When TiTaNbAl (F-43m) is calculated with RPA@r2SCAN, the formation energy is -0.15 eV per atom.

We ran SevenNet-l3i5 (machine-learned potential) on PtS (P42/m) and found that its lowest optical phonon at the zone centre (negative if imaginary) is 70.26 cm⁻¹.

We ran PBEsol on Cu5InTe (#123) (constrained to the Ni5InTe lattice) and found that its density of states within about 0.2 eV of the Fermi level is 0.261 states/eV per atom.

We ran PET-OMat-S (machine-learned potential) on tetragonal S2Si (+1.6% biaxial strain parallel to (001)) and found that its energy relative to the unstrained cell is 0.793 meV/atom and its mean in-plane stress, positive in tension is 0.351 GPa.

We ran r2SCAN on ordered CdS0.25Se0.75 (#47) and found that its volume is 22.3 Å³ per atom.

We ran PET-OMat-S (machine-learned potential) on AlCaInSe4 (#82) (remark: without LO-TO splitting) and found that its highest zone-center phonon frequency is 366 cm⁻¹.

When 1T-PdSe2 (P-3m1) (at 2 GPa) is calculated with vdW-DF-C09, the density of states within about 0.2 eV of the Fermi level is 0.426 states/eV per atom and the mean Fermi velocity is 5.888 10⁵ m/s.

We ran HSE06 on ClN2Sr2 (#15) (constrained to the Ba2N2Cl lattice) (remark: doubtful: a missing or small moment may come from starting with too little spin, or none) and found that its calculated band gap is 0.00 eV.

When Mg3ZnO2S2 (C2) is calculated with PBEsol, the volume is 16.0 Å³ per atom.

We ran LDA on F3Mg3N (#221) and found that its formation energy is -2.83 eV per atom.

We ran PBEsol on Al2GaIn2P3Sb2 (#8) and found that its mean electron effective mass is 0.08 electron masses.

When CO3Sr (#160) (ε_[1-100] = +2%, uniaxial) is calculated with r2SCAN, the lattice constant a is 5.204 Å, the lattice constant c is 8.341 Å, the density is 3.806 g/cm³, the mean distance to the nearest neighbour is 1.538 Å, the shortest distance from Sr to its first shell of neighbours is 2.548 Å and the longest distance from Sr to its first shell of neighbours is 2.758 Å. When unstrained CO3Sr (orthorhombic, Pnma) is measured, the density is 3.785 g/cm³.

When CdO6RuSr2 (#12) is calculated with SevenNet-l3i5 (machine-learned potential), the volume is 13.9 Å³ per atom.

When Mg10GdY (C2/m) is calculated with PBEsol, the formation energy is -0.04 eV per atom.

We ran PBEsol on LaCu2Ag3 (P6/mmm) and found that its bulk modulus is 101 GPa.

When BaCd2Sb (#99) is calculated with HSE06, the lowest optical phonon at the zone centre (negative if imaginary) is 41.73 cm⁻¹.

When ordered ZnS0.4Se0.6 (#44) (ε_[010] = -2.4%, uniaxial) is calculated with Stillinger-Weber (force field), the energy relative to the unstrained cell is 3.474 meV/atom and the uniaxial stress, positive in tension is -2.251 GPa.

When Au3Ga2 (#164) is calculated with PBEsol, the formation energy is -0.17 eV per atom.

When C6HfSi3Ta2 (#156) is calculated with HSE12s, the volume is 12.4 Å³ per atom.

We ran r2SCAN on Zr5Ru (Cmmm) (remark: without LO-TO splitting) and found that its highest zone-center phonon frequency is 202 cm⁻¹.

We ran PET-MAD-S 1.6+D3(BJ) (machine-learned potential) on AlCs2F8Ga (#139) and found that its shear modulus (Hill average) is 36.63 GPa, its Young's modulus (Hill average) is 91.45 GPa, its highest zone-centre vibration of the computed cell is 693.0 cm⁻¹, its Poisson's ratio (Hill average) is 0.248, its longitudinal speed of sound in a polycrystal is 4.857 km/s and its transverse speed of sound in a polycrystal is 2.811 km/s.

When TaPt6Sn (P4/mmm) is calculated with MACE-MPA-0 (machine-learned potential), the volume is 16.3 Å³ per atom.

We ran r2SCAN+D3(BJ) on S3Sb6Se2Te4 (#8) (P = 3 GPa) and found that its volume is 26.9 Å³ per atom.

When GeO6SnTi2 (#6) is calculated with HSE03 (remark: doubtful: it includes the strain energy of another functional's geometry), the energy of mixing from SnTiO3 and GeTiO3 in the P21/m structure is 5.004 meV/atom.